Formula; Symmetry; Case; Method; Result; observed
Nb2W2Se7Te; P1; I_Se defect (site 3 of 7), sublattice concentration 1/14; r²SCAN+D3(BJ); "lattice constant a 3.422 Å; lattice constant b 5.924 Å; lattice constant c 13.59 Å; mean distance from the doped site to its 3 nearest neighbours 2.769 Å; change in volume per atom 1.597 %"; -
Nb3Bi; Pm-3n; Al substituting for Bi, 1 in 8; r2SCAN; "lattice constant a 5.335 Å; mean distance from the doped site to its 12 nearest neighbours 2.906 Å; change in volume per atom -0.910 %"; -
AlB2N3; Pm; C_N defect (site 4 of 6), sublattice concentration 1/36; r2SCAN; "lattice constant a 4.824 Å; lattice constant b 2.737 Å; lattice constant c 6.685 Å; mean distance from the doped site to its 4 nearest neighbours 1.750 Å; change in volume per atom 0.307 %"; -
W4Ir4MnCo7; Cm; far pair; r2SCAN; "lattice constant a 10.44 Å; lattice constant b 8.522 Å; lattice constant c 9.232 Å; shortest distance between the two Mn atoms 5.252 Å"; -
TiTaGe; I4/mmm; -; r2SCAN; "lattice constant a 3.796 Å; lattice constant c 14.18 Å; density 9.796 g/cm³; mean distance to the nearest neighbour 2.637 Å; shortest distance between two atoms 2.613 Å"; -
Sb10Se3; R-3m; -; r²SCAN+D3(BJ); "lattice constant a 4.226 Å; lattice constant c 73.92 Å"; -
TaIr; Pmma; Nb_Ta defect (site 2 of 2), x_Nb = 16.7%; r2SCAN; "lattice constant a 13.78 Å; lattice constant b 2.861 Å; lattice constant c 4.827 Å; mean distance from the doped site to its 12 nearest neighbours 2.824 Å; change in volume per atom 0.038 %"; -
TaNbIn; I4mm; -; r2SCAN; "lattice constant a 3.495 Å; lattice constant c 9.450 Å; density 11.18 g/cm³; mean distance to the nearest neighbour 2.868 Å; shortest distance between two atoms 2.802 Å"; -
YNi3Zn2; Cmmm; -; r2SCAN; "lattice constant a 5.043 Å; lattice constant b 8.480 Å; lattice constant c 4.022 Å"; -
Ag6ZnGa; P4/mmm; Cd substituting for Ga, 1 in 4; r2SCAN; "lattice constant a 4.097 Å; lattice constant c 8.020 Å; mean distance from the doped site to its 12 nearest neighbours 2.918 Å; change in volume per atom 0.773 %"; -
β-Nb2C; -; Sc_Nb defect, sublattice concentration 1/18; r2SCAN; "lattice constant a 5.436 Å; lattice constant c 4.970 Å; mean distance from the doped site to its 3 nearest neighbours 2.257 Å; change in volume per atom 0.750 %"; -
NbV2W9; Immm; -; r2SCAN; "lattice constant a 4.453 Å; lattice constant b 6.298 Å; lattice constant c 13.35 Å; density 16.41 g/cm³; mean distance to the nearest neighbour 2.700 Å; mean distance from V to its 8 nearest neighbours 2.715 Å"; -
GdOs2; P63/mmc; -; PBEsol; "lattice constant a 5.257 Å; lattice constant c 8.866 Å; density 16.83 g/cm³; mean distance to the nearest neighbour 2.765 Å; shortest distance between two atoms 2.569 Å"; a = 5.319, c = 8.838 Å (MgZn2 type (C14))
In2GaAsSb2; F222; -; r2SCAN; "lattice constant a 3.177 Å; lattice constant b 7.839 Å; lattice constant c 23.74 Å; density 6.940 g/cm³; mean distance to the nearest neighbour 2.820 Å; mean distance from Ga to its 6 nearest neighbours 2.943 Å"; -
Ca2Pd3AuGa4; C222; Zn_Ga defect (site 2 of 3), sublattice concentration 1/12; PBEsol; "lattice constant a 6.083 Å; lattice constant b 6.126 Å; lattice constant c 10.13 Å; mean distance from the doped site to its 4 nearest neighbours 2.534 Å; change in volume per atom 0.060 %"; -
WMo3Se6Te2; Cm; As_Se defect (site 1 of 3), sublattice concentration 1/12; r²SCAN+rVV10; "lattice constant a 6.743 Å; lattice constant b 26.45 Å; lattice constant c 3.373 Å; mean distance from the doped site to its 3 nearest neighbours 2.526 Å; change in volume per atom -1.069 %"; -
SrSi2-type BaSi2; -; Y_Ba defect, sublattice concentration 1/8; PBEsol; "lattice constant a 6.604 Å; mean distance from the doped site to its 8 nearest neighbours 3.187 Å; change in volume per atom -2.648 %"; -
SC16 GaAs; -; Te_Ga defect, sublattice concentration 1/32; r2SCAN; "lattice constant a 6.994 Å; mean distance from the doped site to its 4 nearest neighbours 2.740 Å; change in volume per atom 1.382 %"; -
RhNiAl2; Fm-3m; -; r2SCAN; "lattice constant a 5.864 Å; density 7.099 g/cm³; mean distance to the nearest neighbour 2.539 Å; shortest distance between two atoms 2.539 Å"; -
Co2Ga2Sn; P-3m1; Si_Ga defect, x_Si = 16.7%; r2SCAN; "lattice constant a 4.174 Å; lattice constant c 4.832 Å; mean distance from the doped site to its 11 nearest neighbours 2.685 Å; change in volume per atom -1.295 %"; -
CaMgScIn; F-43m; Cd_Mg defect, sublattice concentration 1/8; r2SCAN; "lattice constant a 7.389 Å; mean distance from the doped site to its 8 nearest neighbours 3.140 Å; change in volume per atom -0.317 %"; -
YbRh2Si2; I4/mmm; Cu_Rh defect, sublattice concentration 1/10; r2SCAN; "lattice constant a 4.034 Å; lattice constant c 9.941 Å; mean distance from the doped site to its 4 nearest neighbours 2.392 Å; change in volume per atom -0.395 %"; -
In7As5Sb2; I-4m2; -; r2SCAN; "lattice constant a 4.414 Å; lattice constant c 43.62 Å"; -
plumboselite (Pb3SeO5); Cmc21; Sb substituting for Se, 1 in 4; r²SCAN+rVV10; "lattice constant a 10.66 Å; lattice constant b 10.66 Å; lattice constant c 5.719 Å; mean distance from the doped site to its 3 nearest neighbours 1.904 Å; change in volume per atom 1.341 %"; -